Simulation summary

With HSE06, we obtain for Ga₂NSb (Pmc2₁) (+1.2% uniaxial strain along [100]) a density of states within about 0.2 eV of the Fermi level of 0.118 states/eV per atom, an energy relative to the unstrained cell of 0.686 meV/atom and a uniaxial stress, positive in tension of 1.084 GPa. With RPA@r2SCAN, we obtain for SrSnSO6 (P312) an energy of formation of -1.78 eV per atom. Calculations on stannite Cu₂CdGeTe₄ with r2SCAN yield an energy of formation of -0.23 eV per atom. Calculations on YTiNbIr2 (I-4m2) with PBEsol yield a bulk modulus of 169 GPa. Calculations on Cu₃Sn (Pm3̄m) with r2SCAN yield a density of 9.149 g/cm³, a mean distance to the nearest neighbour of 2.708 Å, a lattice constant a of 3.829 Å and a mean distance from the Sn site to its 12 nearest neighbours of 2.708 Å. Experimentally, Cu3Sn (phase not stated) has a density of 8.9 g/cm³ (298 K). With r2SCAN, we obtain for ScBiSe₃ (P2₁/m) a mean electron mass of 0.65 electron masses. With LDA, we obtain for CaGe₃S₄ (Pm) (-1.2% biaxial strain in the (010) plane) (remark: doubtful: the cells may differ in a second way, such as a distortion that only some of them made, so their differences needn't come from the stated change) an energy relative to the unstrained cell of -2.712 meV/atom. Calculations on ordered Rb₀.₅K₀.₅AuSe₀.₅S₀.₅ (Amm2) (-1% biaxial strain in the (001) plane) with TPSSh yield a calculated band gap of 2.62 eV. With optB88-vdW, we obtain for GaP (gallium(III) phosphide) (Pa3̄) (remark: doubtful: it includes the strain energy of another functional's geometry) an energy of formation of -0.27 eV per atom. Measurements on GaP (F-43m) find a formation enthalpy of -101 kJ/mol. With PET-OMat-S (machine-learned potential), we obtain for YLu₃Al₄ (Im3̄m) a volume of 22.2 Å³ per atom. With SevenNet-0 (machine-learned potential), we obtain for PbNbNO₂ (I4cm) a highest zone-centre vibration of the computed cell of 856.7 cm⁻¹. Calculations on AgTlSSe (I2₁2₁2₁) with MACE-MPA-0 (machine-learned potential) yield a bulk modulus of 39 GPa.